We ran r2SCAN on GeSi3C6 (Cm) (at 15 GPa) and found that its DOS within ~0.2 eV of E_F is 0.138 states/eV per atom.

We ran HSE06 on SnGe4C (I-4m2) (+0.75% biaxial strain in the (001) plane) (remark: doubtful: the average over energy may be far from the value at the Fermi level itself, and can even change the other way) and found that its DOS within ~0.2 eV of E_F is 0.074 states/eV per atom.

We ran WC on NiZnMg2 (P4/mmm) and found that its DOS within ~0.2 eV of E_F is 0.395 states/eV per atom.

When titanium diselenide (P4_2/mnm) is calculated with r2SCAN, the DOS within ~0.2 eV of E_F is 0.136 states/eV per atom.